Computed values

At the HSE06 level, CuPS (space group Pnma) (remark: doubtful) shows a calculated band gap Eg of 0.54 eV.
At the PBEsol level, a (1 0 0)-oriented surface of BeZnS₂ (beryllium zinc sulfide) (space group Pna2₁) (film thickness 6.2 Å) shows an electron affinity χ of 3.14 eV.